According to optB88-vdW//r2SCAN+rVV10, the reaction [C4H9S]* + WOCl4 → Cl* + [C4H9S]WOCl3 at a full inhibitor layer of butanethiol (bound by BuSH → C4H9S* + ½ H2; 5.6 per nm²) on clean TiN (100) facet (1.78 nm² cell) (remark: not checked against measurements; from a constrained structure, not a true saddle; the reference layer relaxed to a lower form; the top may be a constrained point on the way into the layer) has a TS energy relative to separated reactants of 1.10 eV.